Calculations on Ag1 Rh2 Zn3 (space group Cmmm) with r2SCAN yield a spectral width of the hyperbolic regime of 0.00 eV and a mean imaginary dielectric constant ε₂ due to interband transitions at wavelengths of 800 to 2500 nm of 29.
With r2SCAN, we obtain for Sr4RhAg2 (space group C2/m) a spectral width of the hyperbolic regime of 0.00 eV and a mean imaginary dielectric constant ε₂ due to interband transitions at wavelengths of 800 to 2500 nm of 27.